Calculated properties

Compound  Symmetry  System  Functional  Remark  Result
Mg₃Sc₄Rh  No. 123  (110) surface plane, 9.2 Å thick film  PBEsol  -  average DOS within approximately ±0.2 eV of the Fermi level 1.133 states/eV per atom; largest local magnetic moment (spin contribution) 0.001 Bohr magnetons
GeSnO4  P21/c  -  r2SCAN  -  harmonic mean of the directional hole effective masses 1.441 m₀
Mn₂CoPt₂Ni₁₁  No. 47  -  PBEsol  -  average DOS within approximately ±0.4 eV of the Fermi level 1.424 states/eV per atom; spin polarisation in the vicinity of the Fermi level -22.87 %; largest local magnetic moment (spin contribution) 3.181 Bohr magnetons
NbSn₂Te₂S₂Se₂  No. 8  -  r2SCAN+D3(BJ)  -  heat of formation -0.51 eV/atom
La₈AgGa₂  No. 12  (100) surface plane, 18.1 Å thick film  HSE06  -  calculated energy band gap 0.00 eV
Mg₃RhCu₂  No. 123  (110) surface plane, 8.9 Å thick film  PBEsol  -  surface formation energy 1.35 J/m²
ZrNiSi₂  No. 63  (001) surface plane, 7.6 Å thick film  r2SCAN  -  mean nearest-neighbour distance 2.387 Å; film thickness measured between the outermost atomic centers 6.012 Å; shortest interatomic distance 2.185 Å
W₂MoSe₂Te₄  No. 187  niobium-on-molybdenum substitution, 1 out of 4  TM  doubtful: the moment doesn't fit the electron count, so bands are partly filled on this k-mesh  total magnetic moment per cell 0.545 Bohr magnetons; largest local magnetic moment (spin contribution) 0.074 Bohr magnetons
Cu₁₁Sb₃  No. 6  palladium-on-copper substitution (site 6 of 6), 1 out of 22  PBEsol  -  average DOS within approximately ±0.4 eV of the Fermi level 0.269 states/eV per atom
NaGaGeS₄  No. 82  boron-on-germanium substitution, 1 out of 4  HSE06  -  calculated largest energy gap near the Fermi level 3.188 eV; calculated energy gap between occupied and unoccupied states 0.311 eV; total magnetic moment per cell 1 Bohr magnetons; largest local magnetic moment (spin contribution) 0.148 Bohr magnetons
BaScAuS₃  No. 11  -  HSE06  -  calculated largest energy gap near the Fermi level 0.818 eV; calculated energy gap between occupied and unoccupied states 0.818 eV
Cu₂HgGeS₂Te₂  No. 42  (110) surface plane, 5.8 Å thick film  HSE06  -  calculated energy band gap 1.22 eV
ZrIr₅P  No. 123  sodium-on-zirconium substitution, 1 out of 4  HSE06  -  substitution energy 6.51 eV
Mg₅CrSi₆O₁₈  No. 46  far configuration  r2SCAN  -  total magnetic moment per cell 8 Bohr magnetons; largest local magnetic moment (spin contribution) 3.305 Bohr magnetons; pair interaction energy E_int (negative values indicate attraction) -0.025 eV
HfPd₅Cu₂  No. 12  -  r2SCAN  -  average DOS within approximately ±0.4 eV of the Fermi level 0.256 states/eV per atom
Sr₃VN₃  No. 63  neutral strontium monovacancy (site 2 of 2), 28 atoms per supercell  HSE06  doubtful  calculated largest energy gap near the Fermi level 0.631 eV
ordered SnS₀.₂Se₀.₈  No. 139  (110) surface plane, 11.8 Å thick film  PET-MAD-S 1.6 (machine-learned potential)  -  surface formation energy 0.08 J/m²
Cd4SnS4Se  Cm  neutral S vacancy (site 1 of 4), 30-atom cell, from the pure elements  MACE-MPA-0 (machine-learned potential)  -  E_f 1.88 eV
Ti₆GaC  No. 148  (112̄0) surface plane, 11.6 Å thick film  PBEsol  -  work function Φ 3.63 eV
FePt₂Ni₈  -  film with its surfaces parallel to the (100) planes, ≈12-Å-thick layer with the outermost Pt substituted by Mn, indices in the ordered crystal's lattice basis  PBEsol  -  average DOS within approximately ±0.2 eV of the Fermi level 1.119 states/eV per atom; spin polarisation in the vicinity of the Fermi level -59.48 %; largest local magnetic moment (spin contribution) 3.793 Bohr magnetons
CaFeNiAs₂  No. 119  (100) surface plane, 7.9 Å thick film  LDA  not the ground state  work function Φ 4.47 eV
In7AlP2Sb6  Pm  Se substituting for P (next to 4 In), 1 in 4  HSE06  doubtful: it includes the strain energy of another functional's geometry  substitution energy -0.23 eV
Co2ZrSi2  I4/mmm  Ga substituting for Co, 1 in 10  MACE-MPA-0 (machine-learned potential)  -  substitution energy 1.49 eV
Y3Pt2AuZn3  P31m  Ni substituting for Pt, 1 in 6  PBEsol  -  substitution energy 1.62 eV
PdCuZnAl  P4mm  (110) surface, 6.4 Å film  PBEsol  -  surface formation energy 1.35 J/m²
Co2Ni3Pd3  P2/m  -  PBEsol  -  net magnetic moment μ 0.83 μB per atom
Zr₂N₂O  No. 139  neutral native zirconium interstitial, 25-atom supercell, referenced to the pure elements  PBEsol  -  E_f 1.47 eV
TaSi₄C₅  No. 156  gallium-on-tantalum substitution, 1 out of 4  HSE03  -  average DOS within approximately ±0.4 eV of the Fermi level 0.051 states/eV per atom
In₂Sn₇  No. 162  (101̄0) surface plane, 19.7 Å thick film  BEEF-vdW  doubtful  average DOS within approximately ±0.2 eV of the Fermi level 0.543 states/eV per atom
Ti2TaP  Cmcm  -  r2SCAN+D3(BJ)  -  heat of formation -0.90 eV/atom
Cs₂TiBr₅I  No. 107  -  r2SCAN  doubtful  electron band mass 2.29 m₀
TiRhCoZn  No. 216  (110) surface plane, 6.2 Å thick film  r2SCAN  -  average DOS within approximately ±0.2 eV of the Fermi level 0.664 states/eV per atom